| Crystal | Symmetry | Functional | Mass density [g/cm3] | Average nearest-neighbour interatomic distance [Å] | Lattice parameter a [Å] |
|---|---|---|---|---|---|
| InMo4S8 | F-43m | DFT-PBEsol | 5.316 | 2.370 | 9.808 |